Calculated properties

crystal  case  theory  remark  result
YMg(100)/RuS2(100)  -  r2SCAN+rVV10  this method failed a lab check: work of separation  interface separation energy 4.59 J/m²
Nb(110) bonded to B-terminated Ta2B(001)  -  r2SCAN+rVV10  -  work of interfacial separation per unit area 5.09 J/m²; metal–substrate work of adhesion W_a (not exceeding 2σ_metal) 4.96 J/m²; Young's contact angle 0 °; equilibrium interface separation d_eq 1.57 Å
NiSi(010)/Si(001) junction with Co replacing Ni at the interface  1.69×10¹⁴/cm²  DFT-r2SCAN  an idealized interface; this method failed its lab check  energy change on moving from the main interface site to an interstitial site in the bulk of silicon 2.57 eV; energy at the Ni site in the second atomic layer of NiSi relative to the main interface site 0.06 eV; E_rel (replacing Ni, NiSi atomic layer 3, ref. main interface site) 0.00 eV; dopant energy on the Ni sublattice deep inside NiSi, relative to the primary interface site 0.09 eV
Er3Si5 on Si(001), with segregated In  -  DFT-r2SCAN  -  interfacial energy per unit area (γ_int) 0.96 J/m²
Ru(0001) bonded to La-terminated La2SiO5(010)  -  r2SCAN+rVV10  this method failed a lab check: a work of adhesion's change between two substrates  work of interfacial separation per unit area 1.21 J/m²; metal–substrate work of adhesion W_a (not exceeding 2σ_metal) 1.21 J/m²; Young's contact angle 129 °
I4/mcm V5Si3(101) on Fm-3m K2Pt(111)  -  r2SCAN+rVV10 with HSE06 band edges  this method failed a lab check: a barrier's change between two metals on one substrate  n-type SBH 0.12 eV; p-type SBH 1.71 eV
CuAl(001)/ScPt3(100)  -  r2SCAN+rVV10  -  interface separation energy 5.08 J/m²; closest atomic contact across the interface 2.46 Å; work function difference (CuAl minus ScPt3) -1.30 eV
AgCuS(001)/ε-GaSe(0001) interface  -  r2SCAN+rVV10 with HSE06 band edges  -  valence band discontinuity ΔE_v (positive if higher in AgCuS) 0.77 eV; conduction band discontinuity ΔE_c (positive if higher in AgCuS) 0.12 eV
Im-3m Cs(110) on Pm-3m LaAlO3(110)  -  r2SCAN+rVV10 with HSE06 band edges  this method failed a lab check: a barrier's change between two metals on one substrate  n-type SBH 0.22 eV; p-type SBH 4.65 eV
Ge channel with an amorphous Nb0.9Al0.1O2.4 dielectric  -  r2SCAN with hybrid band edges  a learned potential made the glass; this method failed its lab check  electron injection barrier 1.015 eV; hole injection barrier 3.721 eV
PdSi(011)/Ag2ZnSnS4(103)  -  r2SCAN+rVV10  -  closest atomic contact across the interface 2.14 Å; interfacial dipole -0.11 eV
2D heterostructure GeSe/ZrNI  -  r2SCAN+rVV10 with HSE06 band edges  this method failed a lab check: barrier for holes  valence band discontinuity ΔE_v (positive if higher in ZrNI) -0.414 eV
Ge/AlxGa1−xAs (x = 0.3125) interface, coherently strained to (110)-oriented GaAs  -  HSE06 + SOC  this method failed a lab check: barrier for electrons  conduction band discontinuity ΔE_c (positive if higher in Al0.3125Ga0.6875As) 0.217 eV
2D heterostructure GaS/PtSe2  -  r2SCAN+rVV10  -  E_b 13.14 meV Å⁻²; interface spacing 3.499 Å; interfacial dipole -0.079 eV
Mg3In on an amorphous Al2O3 substrate  -  DFT-r2SCAN  a learned potential made the glass; this method failed a lab check: effective work function on HfO₂  WF_eff 3.509 eV
crystalline Pd3Mo on an amorphous HfO2 substrate  -  DFT-r2SCAN  a learned potential made the glass; this method failed its lab check  WF_eff 4.575 eV